DFT results

Q: What does HSE06 give for the Pd$_\text{Si}$ defect in zinc-blende SiGe (ordered alloy, ground-state structure in each charge state) (remark: the spin is unsure; not checked against measurements)?
A: The ΔE$_{f}$ (q = -1, E$_{F}$ = E$_{VBM}$) at a hydrostatic volume change ΔV/V$_{0}$ = -1.5% is 5 meV, the ΔE$_{f}$ (q = -1, E$_{F}$ = E$_{VBM}$) at a hydrostatic volume change ΔV/V$_{0}$ = +1.5% is -8 meV, the ΔE$_{f}$ at -2% biaxial strain in the (001) plane, lowest-energy defect orientation, q = -1, E$_{F}$ = E$_{VBM}$ is -318 meV, the ΔE$_{f}$ at +2% biaxial strain in the (001) plane, lowest-energy defect orientation, q = -1, E$_{F}$ = E$_{VBM}$ is -422 meV, the strain-induced shift in formation energy for the lowest-energy defect orientation, uniaxial stress along [110], -1% strain, q = -1, E$_{F}$ = E$_{VBM}$ is -123 meV and the strain-induced shift in formation energy for the lowest-energy defect orientation, uniaxial stress along [110], +1% strain, q = -1, E$_{F}$ = E$_{VBM}$ is -151 meV.

Task: estimate the r2SCAN+rVV10 result for the reaction Cl(g) → Cl(surface) on initially unpassivated NiAl(110) with chlorine adsorbed to an areal density of 4.3 atoms/nm² (cell area 0.92 nm²) (remark: this method missed its lab check).
Answer: coverage-averaged reaction energy, 0 → this coverage -3.45 eV